{"compound": "InGa₄AlAs₆", "space_group": "#146", "method": "r²SCAN+D4", "directionally averaged hole effective mass (harmonic mean) [m_e]": 0.164}
{"compound": "B₂S₂Te", "space_group": "#109", "method": "PBE", "remark": "doubtful", "directionally averaged hole effective mass (harmonic mean) [m_e]": 0.864}
{"compound": "La2ScAlO6", "space_group": "P4/mmm", "method": "AM05", "directionally averaged hole effective mass (harmonic mean) [m_e]": 0.750}
{"compound": "indium orthovanadate", "space_group": "#65", "system": "in the GaVO₄ lattice", "method": "PBE", "directionally averaged hole effective mass (harmonic mean) [m_e]": 1.723}